First-principles data

According to PET-OMat-S (machine-learned potential), InBN2 (P-4m2) (remark: doubtful: the cell and its end members may not have kept one structure) has a mixing energy relative to BN and InN in the F-43m structure of 623.2 meV per atom.